Within r²SCAN, quasi-harmonic to first order, orthorhombic Ga5Pd2Sc5 [Immm, no. 71] is found to have a mean linear thermal expansion coefficient at 300 K from r2SCAN of 13.1 ppm/°C, a linear thermal expansivity α averaged from 300 K to 1000 K using the r2SCAN meta-GGA of 13.8 ppm/°C, a r2SCAN Grüneisen parameter γ at 300 K of 1.73 and a r2SCAN thermal pressure coefficient at 300 K of 3.75 MPa/K. hexagonal MnZrGe [P-62m, no. 189] was studied in r²SCAN, quasi-harmonic to first order, where its mean linear thermal expansion coefficient at 300 K from r2SCAN equals 9.1 ppm/°C, its linear thermal expansivity α averaged from 300 K to 1000 K using the r2SCAN meta-GGA equals 9.5 ppm/°C, its r2SCAN Grüneisen parameter γ at 300 K equals 1.41 and its r2SCAN thermal pressure coefficient at 300 K equals 3.21 MPa/K. Within r²SCAN+rVV10, quasi-harmonic to first order, tetragonal GaNbRh2 [I4/mmm, no. 139] is found to have a mean linear thermal expansion coefficient at 300 K from r2SCAN of 8.7 ppm/°C, a linear thermal expansivity α averaged from 300 K to 1000 K using the r2SCAN meta-GGA of 9.1 ppm/°C, a r2SCAN Grüneisen parameter γ at 300 K of 2.25 and a r2SCAN thermal pressure coefficient at 300 K of 6.07 MPa/K. Within r²SCAN, quasi-harmonic to first order, monoclinic Ta2Ti4C5 [C2/m, no. 12] is found to have a mean linear thermal expansion coefficient at 300 K from r2SCAN of 5.1 ppm/°C, a linear thermal expansivity α averaged from 300 K to 1000 K using the r2SCAN meta-GGA of 6.4 ppm/°C, a r2SCAN Grüneisen parameter γ at 300 K of 1.32 and a r2SCAN thermal pressure coefficient at 300 K of 3.44 MPa/K.